Calculated properties

DFT-LDA gives a bilayer of α-In2Se3-type Ga2Te3 (fourfold side down) in AbBcA CaAbC stacking (sites labeled bottom to top, uppercase for anions and lowercase for cations) (remark: not checked against measurements; rough, as the gap is nearly or fully closed; a layer's own planes slip at some shifts, so it may keep its form only by symmetry) a valence band edge referenced to the upper vacuum level of -5.237 eV and an energy of the conduction band bottom with the top-side vacuum level set to zero of -5.371 eV. r2SCAN+rVV10 gives a bilayer of GaSe-type Ga2SSe (S-Ga-Ga-Se from the bottom) on GaS in AbbA BccB stacking (site order bottom to top, uppercase = anion, coherently strained layers) (remark: not checked against measurements) a VBM relative to the vacuum level above (at 0.14 of the way from Γ to K) of -5.919 eV, a projected weight of the highest-energy valence band state on layer 1 from the bottom of 52 %, a projected weight of the highest-energy valence band state on layer 2 from the bottom of 48 %, a M-valley conduction band edge Ec relative to the vacuum level on the upper side of -3.642 eV, a layer 1 character of the conduction-band minimum (bottom layer = 1) of 56 % and a layer 2 character of the conduction-band minimum (bottom layer = 1) of 44 %. optB86b-vdW gives a heterobilayer of HfSSe over HfSe₂, stacked AbC BaC, with atomic planes Se, Hf, S from the bottom up in the upper layer (site order bottom to top, uppercase = anion, coherently strained layers) (remark: not checked against measurements) a valence band edge referenced to the upper vacuum level of -5.581 eV and an energy of the conduction band bottom with the top-side vacuum level set to zero of -5.212 eV. optB86b-vdW gives a heterobilayer of ZrSSe over ZrS₂, stacked AbC AcB, with atomic planes S, Zr, Se from the bottom up in the upper layer (site order bottom to top, uppercase = anion, coherently strained layers) (remark: not checked against measurements) a valence band edge referenced to the upper vacuum level of -5.900 eV and an energy of the conduction band bottom with the top-side vacuum level set to zero of -5.402 eV. DFT-LDA predicts that an antiparallel bilayer of GaSe-type AlSe on SnS2 in AbC AccA stacking (sites lettered from the bottom, anions in capitals, strained to a common lattice) (remark: not checked against measurements) has a valence band edge referenced to the upper vacuum level of -5.989 eV and an energy of the conduction band bottom with the top-side vacuum level set to zero of -5.283 eV. PBEsol with spin-orbit coupling gives single-layer α-In₂Se₃-structured AlInTe₃ with atomic planes Te/Al/Te/In/Te from the bottom up (polar starting point (bottom metal in tetrahedra, top metal in octahedra), relaxed) (remark: not checked against measurements; another form is lower than the polar one) a VBM at Γ relative to the vacuum level above of -5.122 eV and an energy of the conduction band bottom at 0.95 of the Γ-to-M distance, measured from the vacuum level above of -4.734 eV. optB86b-vdW predicts that a single SnSe₂ sheet on a polar monolayer Al₂Se₃ substrate of the α-In₂Se₃ structure type (commensurate 1×1 on 1×1 cell with the polar layer strained, its dipole moment away from SnSe₂, contact on its octahedrally coordinated side) (remark: not checked against measurements) has a valence band edge referenced to the upper vacuum level of -6.120 eV and an energy of the conduction band bottom with the top-side vacuum level set to zero of -5.380 eV. r2SCAN+rVV10 predicts that monolayer MgCl₂ on monolayer HfS₂ in antiparallel AbC BaC stacking (site order bottom to top, uppercase = anion, coherently strained layers) (remark: not checked against measurements) has a VBM at Γ relative to the vacuum level above of -6.640 eV, a projected weight of the highest-energy valence band state on layer 1 from the bottom of 100 %, a projected weight of the highest-energy valence band state on layer 2 from the bottom of 0.00 %, a M-valley conduction band edge Ec relative to the vacuum level on the upper side of -5.047 eV, a layer 1 character of the conduction-band minimum (bottom layer = 1) of 100 % and a layer 2 character of the conduction-band minimum (bottom layer = 1) of 0.00 %. DFT-LDA predicts that a bilayer of MoSiGeN4 (N-Si-N-Mo-N-Ge-N from the bottom) on MoSiGeN4 (N-Ge-N-Mo-N-Si-N from the bottom) in AbBcBbA BcCaCcB stacking (sites lettered from the bottom, anions in capitals) (remark: not checked against measurements) has a valence band edge referenced to the upper vacuum level of -5.727 eV and an energy of the conduction band bottom with the top-side vacuum level set to zero of -4.558 eV. HSE06 on r2SCAN+rVV10 geometries predicts that 1L-NbOBr₂ in the NbOI₂-type phase (+2% uniaxial strain along the metal-oxygen chain axis, other axis clamped, relaxed from a polar start) (remark: not checked against measurements) has a valence band maximum relative to the vacuum above (at X) of -6.397 eV and a CB edge position (Y point) vs. top vacuum level of -4.396 eV. rev-vdW-DF2 gives a parallel bilayer of CdI2 in AbC AbC stacking (sites lettered from the bottom, anions in capitals) (remark: not checked against measurements) a valence band edge referenced to the upper vacuum level of -6.407 eV and an energy of the conduction band bottom with the top-side vacuum level set to zero of -4.157 eV. optB86b-vdW gives a bilayer of GaSe-type GaInSe2 (Se-Ga-In-Se from the bottom) on ZrSe2 in AbC AccA stacking (site order bottom to top, uppercase = anion, coherently strained layers) (remark: not checked against measurements) a valence band edge referenced to the upper vacuum level of -6.043 eV and an energy of the conduction band bottom with the top-side vacuum level set to zero of -5.472 eV.